Simulation summary

clean W(110) surface, reaction [C4H9S]* + Hf(MeCp)2Me(OMe) → Me* + [C4H9S]Hf(MeCp)2(OMe) (Hf(MeCp)2Me(OMe) = methoxo(methyl)bis(methylcyclopentadienyl)hafnium) at a full inhibitor layer of butanethiol (bound by BuSH → C4H9S* + ½ H2; 6.1 per nm²), less one molecule per cell,, 1.48 nm² cell by rev-vdW-DF2//r2SCAN+rVV10 (remark: not checked against measurements; from a constrained structure, not a true saddle; the reference layer relaxed to a lower form) -> apparent activation energy relative to the separated reactants 4.93 eV, Ea from the adsorbed state 5.57 eV
bare Ru(0001), reaction Ru(tmm)(CO)3 → Ru(tmm)(CO)2* + CO* (Ru(tmm)(CO)3 = tricarbonyl(trimethylenemethane)ruthenium) at a full inhibitor layer of 1,3-diisopropylimidazol-2-ylidene (bound by IiPr → C9H15N2* + ½ H2; 1.9 per nm²), less one molecule per cell,, 1.57 nm² cell by optB88-vdW//r2SCAN+rVV10 (remark: not checked against measurements; a higher saddle may lie on the way) -> apparent activation energy relative to the separated reactants -3.14 eV, Ea from the adsorbed state 0.02 eV, change in transition-state energy due to the inhibitor (inhibited − uninhibited, most favorable site on each) 0.01 eV
a-HfO₂ with an OH site density of 6.7 sites/nm², reaction [C2H2N3]* + HfCp(NMe2)3 → NMe2* + [C2H2N3]Hf(C5H5)(NMe2)2* (HfCp(NMe2)3 = (cyclopentadienyl)tris(dimethylamido)hafnium) at a full inhibitor layer of 1,2,4-triazole (bound by triazole + OH* → C2H2N3* + H2O; 4.2 per nm²), 1.19 nm² cell by r2SCAN+rVV10 (remark: not checked against measurements; an unconfirmed saddle; one patch of a glass that a learned potential made) -> apparent activation energy relative to the separated reactants 0.97 eV, Ea from the adsorbed state 1.97 eV
clean Cu(111) surface, reaction [C4H7O2]* + Ru(tmm)(CO)3 → [C4H7O2]Ru(tmm)(CO)2* + CO (Ru(tmm)(CO)3 = tricarbonyl(trimethylenemethane)ruthenium) at a full inhibitor layer of butanoic acid (bound by nPrCOOH → C4H7O2* + ½ H2; 6.1 per nm²), less one molecule per cell,, 1.48 nm² cell by r2SCAN+rVV10 (remark: not checked against measurements; an unconfirmed saddle) -> apparent activation energy relative to the separated reactants 1.93 eV, Ea from the adsorbed state 2.42 eV